aluminium phosphate (AlPO$_{4}$) (space group I$\bar{4}$) by DFT (PBEsol) -> electron effective mass m* 0.56 m0
Sc$_{5}$InN$_{6}$ (space group C2/m), ε$_{biax}$ = +3% in the (001) plane, all other strains zero by DFT (PBEsol) (remark: doubtful: the k-points may have missed a band edge, or a crossing of bands) -> electron effective mass m* 0.41 m0
Ba$_{3}$B$_{2}$As$_{4}$ (space group P2$_{1}$2$_{1}$2$_{1}$), (010)-plane biaxial strain: -1% by DFT (PBEsol) -> electron effective mass m* 0.66 m0
Bi$_{2}$TaSbO$_{8}$ (space group Cm), (010)-plane biaxial strain: +1.5% by DFT (PBE) -> electron effective mass m* 1.02 m0